{"formula": "GaN", "case": "gallium-site manganese neighboring gallium-site scandium (Mn_Ga–Sc_Ga), charge -1, spin 5/2, about Cs symmetry, nucleus: Ga with 4 N at 1.90 to 1.96 Å, 3.18 Å from the atom with the most spin, mean of 2 alike", "xc": "hybrid DFT (HSE06)", "⁶⁹Ga quadrupolar coupling constant CQ [MHz]": -13.1, "quadrupole asymmetry parameter": 0.25, "net spin within the atom's Voronoi cell [electrons]": 0.010, "s contribution to the site's PAW-sphere spin magnetisation [electrons]": 0.002, "integrated p spin density inside the atomic PAW sphere [electrons]": 0.003, "integrated d spin density inside the atomic PAW sphere [electrons]": 0.003}